DFT results

diffusion of H_i along the (11-22) twin interface in TaN (WC type) was studied in DFT-r2SCAN (remark: not checked against measurements), where its E_seg relative to the same defect in bulk TaN (negative = bound) equals -1.51 eV.